Formula; Symmetry; System; Method; Result
rhombohedral Ge2Li; No. 166; +2% uniaxial strain parallel to [0001]; PET-MAD-S 1.6 (machine-learned potential); volume per atom 20.4 Å³/atom
trigonal Cu3Ni2; No. 164; -; DFT (r2SCAN); "ρ_calc 8.248 g/cc; mean nearest-neighbour (NN) spacing 2.346 angstrom; a 3.884 angstrom; cell length c 4.747 angstrom; average Cu-site bond length (first coordination sphere) 2.533 angstrom"